First-principles data

* Tl2PtBr2Cl4 in I4/mmm: WC hole effective mass mh* harmonically averaged over directions 0.954 mₑ, largest normal-mode wavenumber at the simulation cell's Brillouin-zone center 337.9 cm-1
* Rb2MgI2Cl2 in I4/mmm, no. 139: PBEsol hole effective mass mh* harmonically averaged over directions 0.958 mₑ, arithmetic mean of the Voigt and Reuss shear moduli 6.42 GPa, Young's modulus (Voigt–Reuss–Hill average) 16.88 GPa, C11 27.27 GPa, C12 3.39 GPa, C13 10.68 GPa
* ordered Hf0.5Zr0.5Si0.5Ge0.5O4 in I-4m2, no. 119: r2SCAN hole effective mass mh* harmonically averaged over directions 2.785 mₑ, largest normal-mode wavenumber at the simulation cell's Brillouin-zone center 979.6 cm-1, energy of mixing ΔE_mix (reference states: HfZrGe2O8 and HfZrSi2O8, both in space group I-4m2) 6.149 meV per atom
* Tl2BiAsTe4 in P2/m, no. 10: r2SCAN (remark: doubtful) hole effective mass mh* harmonically averaged over directions 0.173 mₑ
* LiBaSH in P4/nmm: PBEsol hole effective mass mh* harmonically averaged over directions 0.659 mₑ, arithmetic mean of the Voigt and Reuss shear moduli 17.63 GPa, Young's modulus (Voigt–Reuss–Hill average) 45.33 GPa, C11 71.81 GPa, C12 57.26 GPa
* Hg3Al3S3I2Br in P31m, no. 157: SOGGA hole effective mass mh* harmonically averaged over directions 0.539 mₑ, arithmetic mean of the Voigt and Reuss shear moduli 10.73 GPa, Young's modulus (Voigt–Reuss–Hill average) 27.18 GPa, largest normal-mode wavenumber at the simulation cell's Brillouin-zone center 474.2 cm-1, energy of mixing ΔE_mix (reference states: HgAlSBr and HgAlSI, both in space group P3m1) -5.083 meV per atom, Poisson's ratio (Hill) 0.267
* SrCaCdS3 in C2/c, no. 15: r2SCAN hole effective mass mh* harmonically averaged over directions 0.824 mₑ, arithmetic mean of the Voigt and Reuss shear moduli 32.28 GPa, Young's modulus (Voigt–Reuss–Hill average) 82.46 GPa, Poisson's ratio (Hill) 0.277, polycrystalline longitudinal sound velocity 5.158 km/s
* Na2HfCl4Br2 in I4/m, no. 87: r2SCAN (remark: doubtful) hole effective mass mh* harmonically averaged over directions 2.250 mₑ
* ordered Cd0.5Hg0.25Zn0.25S in P3m1, no. 156: PBEsol hole effective mass mh* harmonically averaged over directions 0.239 mₑ, arithmetic mean of the Voigt and Reuss shear moduli 19.26 GPa, Young's modulus (Voigt–Reuss–Hill average) 52.47 GPa, C11 87.13 GPa, C12 51.11 GPa
* CsBiS2 in R3m: vdW-DF2 hole effective mass mh* harmonically averaged over directions 1.763 mₑ
* Cu2TlAlOSe3 in P1, no. 1: HSE06 (remark: doubtful) hole effective mass mh* harmonically averaged over directions 0.657 mₑ
* LaYTl2Te2S2 in P2/m, no. 10: PBEsol hole effective mass mh* harmonically averaged over directions 0.227 mₑ, arithmetic mean of the Voigt and Reuss shear moduli 21.21 GPa, Young's modulus (Voigt–Reuss–Hill average) 53.16 GPa, largest normal-mode wavenumber at the simulation cell's Brillouin-zone center 218.5 cm-1, Poisson's ratio (Hill) 0.253, polycrystalline longitudinal sound velocity 3.180 km/s
* ordered K2.5Rb0.5Au2Br0.5Cl0.5 in Imm2, no. 44: r2SCAN hole effective mass mh* harmonically averaged over directions 0.271 mₑ, largest normal-mode wavenumber at the simulation cell's Brillouin-zone center 149.6 cm-1, energy of mixing ΔE_mix (reference states: Rb6Au4BrCl and K6Au4BrCl, both in space group I4/mmm) 1.566 meV per atom
* CsRhSe2 in R3m: r2SCAN hole effective mass mh* harmonically averaged over directions 1.175 mₑ
* SnB2O3F2 in P31m, no. 157: rVV10 hole effective mass mh* harmonically averaged over directions 1.535 mₑ, arithmetic mean of the Voigt and Reuss shear moduli 50.54 GPa, Young's modulus (Voigt–Reuss–Hill average) 122.5 GPa, C11 228.8 GPa, C12 62.53 GPa
* Ca2MnI6 in P-31m, no. 162: HLE17 (remark: doubtful) hole effective mass mh* harmonically averaged over directions 1.520 mₑ
* ordered In0.2Ga0.2Al0.6As in Imm2, no. 44: LDA hole effective mass mh* harmonically averaged over directions 0.171 mₑ
* HgInI in F-43m: vdW-DF2 hole effective mass mh* harmonically averaged over directions 1.522 mₑ
* Ba4Hf3O10 in I4/mmm: r2SCAN (remark: doubtful) hole effective mass mh* harmonically averaged over directions 1.505 mₑ
* Li2AgCl3 in Immm, no. 71: LDA hole effective mass mh* harmonically averaged over directions 1.467 mₑ
* ScGaCu2O4 in P-3m1, no. 164, 1/1 SL: LDA+U (remark: doubtful) hole effective mass mh* harmonically averaged over directions 2.427 mₑ
* K2CaSnO4 in P2/m: r2SCAN+D3(BJ) (remark: doubtful) hole effective mass mh* harmonically averaged over directions 1.374 mₑ
* CsNCO in R3m, no. 160: TASK (remark: doubtful) hole effective mass mh* harmonically averaged over directions 3.791 mₑ
* Li2CdGeS2Se2 in C2: HSE06 (remark: doubtful) hole effective mass mh* harmonically averaged over directions 0.577 mₑ